DFT results

According to r2SCAN, monoclinic Hg₂Ge₂AsP₃ (C2, #5) has a calculated band gap of 0.06 eV.

At the r2SCAN level, the (211) surface of TiRh4Be3 (P4/mmm) shows a surface energy of 2.72 J/m2.